crystal; space group; case; method; remark; result
Li8N2Te; No. 109; nitrogen self-interstitial (N_i), under the most favorable growth conditions for the defect; r²SCAN with HSE06 band edges; -; formation energy with Fermi level in mid gap 2.03 eV
β-Al2Ca3N4; -; lanthanum incorporated on the calcium sublattice (La_Ca), 8f site at (0.12, 0.36, 0.55), most favorable growth conditions for the defect; r²SCAN with HSE06 band edges; further charges may be stable; formation energy with Fermi level in mid gap 0.20 eV
InMgYS4; No. 74; chromium incorporated on the magnesium sublattice (Cr_Mg), under the most favorable growth conditions for the defect; r²SCAN with HSE06 band edges; further charges may be stable; formation energy with Fermi level in mid gap -0.62 eV
Ag3SeF8; No. 21; (001) surface, terminated by a half layer of Ag over AgF2; r²SCAN; -; work function 6.3 eV
M-Ta3LiO8; -; lithium self-interstitial (Li_i); DD-RSH-CAM; further charges may be stable; "zero phonon line (hole capture at charge 0) 5.67 eV; relaxation energy (hole capture at charge 0) 0.72 eV; mean phonon energy (hole capture at charge 0) 101 meV; lower bound on the Huang Rhys factor (hole capture at charge 0) 7.1; classical barrier to nonradiative capture (hole capture at charge 0) 8.55 eV; emission peak if radiative (hole capture at charge 0) 4.95 eV"
Hf6C5O; No. 12; (131) surface, terminated by Hf6C5O over Hf6C5O; r²SCAN; -; "outer atoms move out from slab middle (C) -0.01 Å; outer atoms move out from slab middle (O) -0.05 Å"
SnCuAg2Se4; No. 82; (101) surface, terminated by Ag over Se and, on the other side, terminated by Se over Ag, Se and Sn; r²SCAN+rVV10; -; "mean surface energy 0.49 J/m²; mean tensile surface stress averaged over directions 0.0 N/m"
Al6Co5Fe; No. 65; (100) surface, terminated by Al6Co5Fe over Al6Co5Fe; r²SCAN; -; surface energy 2.4 J/m²
InNa; No. 227; (111) surface, terminated by Na over In; r²SCAN; -; outer atoms move out from slab middle (Na) 0.36 Å
gadolinium pyrosilicate; No. 14; (10-1) surface, terminated by O over O, O and O; r²SCAN; -; outer atoms move out from slab middle (O) 0.04 Å
PbTeO3; P41; Te on Pb's site; HSE06; -; "transition level above valence band (+2/0) 2.63 eV; transition level below conduction band (+2/0) 1.19 eV; transition level above valence band (0/-2) 2.71 eV; transition level below conduction band (0/-2) 1.11 eV"
majindeite (Mo3Mg2O8); -; molybdenum on the magnesium site (Mo_Mg), 2b site (1/3, 2/3, 0.39); HSE06; further charges may be stable; "transition level above valence band (+3/+2) 0.18 eV; transition level below conduction band (+3/+2) 1.72 eV; transition level above valence band (+2/+1) 0.70 eV; transition level below conduction band (+2/+1) 1.20 eV"
lanthanum nickel carbide; No. 38; -; r²SCAN; -; "nearest neighbours (C–C) 1.36 Å; nearest neighbours (Ni–C) 1.97 Å; nearest neighbours (La–C) 2.81 Å"
Ga4SbAs3; No. 215; (210) surface, terminated by a half layer of SbAs over Ga; r²SCAN+rVV10; -; surface energy 1.1 J/m²
Mg3SbN; No. 221; (210) surface, terminated by a half layer of MgSb over Mg2N, from the bulk band edges; r²SCAN; -; electron affinity 3.2 eV
cubic indium oxide; -; carbon-fluorine pair (C_O–F_O); HSE06; -; "metastable transition level above valence band (+4/+3) 1.48 eV; metastable transition level below conduction band (+4/+3) 1.13 eV; metastable transition level above valence band (+3/+2) 2.58 eV; metastable transition level below conduction band (+3/+2) 0.02 eV; metastable transition level above valence band (+2/+1) 2.24 eV; metastable transition level below conduction band (+2/+1) 0.36 eV"